DFT results

With PBEsol, we obtain for ScSbSe (P4/nmm) (+3% uniaxial strain along [001]) a lowest optical phonon at the zone centre (negative if imaginary) of 46.30 cm⁻¹.
Calculations on IrRh5Ni3 (P31m) with LDA (remark: doubtful: the smearing may have much effect on the result) yield a largest spin moment on one atom of 0.000 μB.
Calculations on LaZn3Si (P4mm) with revTPSS yield a density of states within about 0.2 eV of the Fermi level of 0.320 states/eV per atom.
With HSE06, we obtain for Be2SSe (I-42d) (at 4 GPa) a computed band gap of 3.62 eV.
Calculations on Sc4S3O5 (Cm) with SevenNet-0 (machine-learned potential) yield a bulk modulus of 61 GPa.
Calculations on GeSi2 (Imma) with LDA yield a computed band gap of 0.37 eV.
With SevenNet-l3i5 (machine-learned potential), we obtain for LaPtGe2Sn (I4mm) (remark: without LO-TO splitting) a highest zone-center phonon frequency of 233 cm-1.
Calculations on Ba2Mg2As2O (P6_3/mmc) with TASK yield a computed band gap of 2.25 eV.
With HISS, we obtain for TiTa2N (P4/nmm) (fixed TiV2N cell) a density of states within about 0.2 eV of the Fermi level of 0.360 states/eV per atom.
With r²SCAN, we obtain for Ni2ZnGe (P4/mmm) a formation energy of -0.19 eV/atom.
With DD-r²SCANH, we obtain for SrGeTeO6 (P312) a computed band gap of 6.85 eV.
With LDA, we obtain for MgTi2Pd3 (P4/mmm) (fixed MgSc2Pd3 cell) a net magnetic moment of 0.00 μB/atom.
Calculations on In3Al2P3As2 (Imm2) with WC yield a volume of 24.8 Å³/atom.
Calculations on MgPbCdSnTe4 (P2/m) with BEEF-vdW yield a shear modulus (Hill average) of 19.42 GPa, a Young's modulus (Hill average) of 50.13 GPa, a highest zone-centre vibration of the computed cell of 171.5 cm⁻¹, an energy of mixing from Pb2CdSnTe4 and Mg2CdSnTe4 in the P2/m structure of 7.425 meV/atom, a Poisson's ratio (Hill average) of 0.291 and a longitudinal speed of sound in a polycrystal of 3.225 km/s.
With PBEsol, we obtain for ordered AlAs0.4Sb0.6 (Imm2) (remark: without LO-TO splitting) a highest zone-center phonon frequency of 343 cm-1.
With HSE06, we obtain for Zr3TaC2N2 (R-3m) a formation energy of -1.41 eV/atom.
With GW (G₀W₀@r²SCAN), we obtain for GaBNP (Pmc2_1) ([100] axis strained uniaxially by -2.4%) a computed band gap of 1.28 eV.
With PET-OMat-S (machine-learned potential), we obtain for Hg2Ge2Bi3As (C2) a volume of 33.4 Å³/atom.
Calculations on KMgSb (P4/nmm) with r²SCAN yield a highest zone-centre vibration of the computed cell of 269.5 cm⁻¹.
Calculations on MnCoPtNi (Pmmm) ((001) in-plane biaxial strain of -1.5%) with optB86b-vdW yield a net magnetic moment of 1.08 μB/atom.
Calculations on RuCu (I4_1/amd) with PET-OMat-S (machine-learned potential) yield a shear modulus (Hill average) of 59.58 GPa, a Young's modulus (Hill average) of 162.8 GPa, an elastic constant C11 of 253.6 GPa, an elastic constant C12 of 175.0 GPa, an elastic constant C13 of 172.9 GPa and an elastic constant C33 of 286.1 GPa.
With PBEsol, we obtain for YPdGa2 (R-3m) a bulk modulus of 96 GPa.
Calculations on Zr2HfNbSe8 (C2/m) with r²SCAN+rVV10 yield a volume of 24.5 Å³/atom.
Calculations on C (Fd-3m) (-3% biaxial strain in the (110) plane) with GFN1-xTB (tight binding) yield an energy relative to the unstrained cell of 45.67 meV/atom and a mean in-plane stress, positive in tension of -45.97 GPa.
With AM05, we obtain for Au5Pd (R32) a density of states within about 0.2 eV of the Fermi level of 0.321 states/eV per atom.
Calculations on MgS2 (Pa-3) (-2% biaxial strain in the (001) plane) with r²SCAN yield a computed band gap of 2.78 eV.
Calculations on CdHgZn2Te4 (Cm) with Stillinger-Weber (force field) yield a bulk modulus of 48 GPa.
With PBEsol, we obtain for Ca2CO4 (Pnma) (on the lattice of Ca2SiO4) (remark: without LO-TO splitting) a highest zone-center phonon frequency of 963 cm-1.
With r²SCAN+SOC, we obtain for FeCoNi2 (P4/mmm) ((001) in-plane biaxial strain of +1%) a net magnetic moment of 1.49 μB/atom.
Calculations on ordered Ta2.5Nb0.5C2 (P4/m) (at 1.5 GPa) with r²SCAN+SOC yield a density of states within about 0.2 eV of the Fermi level of 0.386 states/eV per atom.
With r²SCAN, we obtain for Ca4Po3Te (Pm-3m) ((001) in-plane biaxial strain of +2.4%) a volume of 35.7 Å³/atom.
With r²SCAN, we obtain for Ag2HgSnS2Se2 (C2) a volume of 26.3 Å³/atom.